MACE-MPA-0 (machine-learned potential) gives Al16RhCuRu6 (C2/m) a shear modulus (Hill average) of 75.51 GPa, a Young's modulus (Hill average) of 195.3 GPa, a highest zone-centre vibration of the computed cell of 416.1 cm⁻¹, an energy of mixing from Ru3CuAl8 and Ru3RhAl8 in the Immm structure of 0.144 meV/atom, a Poisson's ratio (Hill average) of 0.293 and a longitudinal speed of sound in a polycrystal of 6.550 km/s.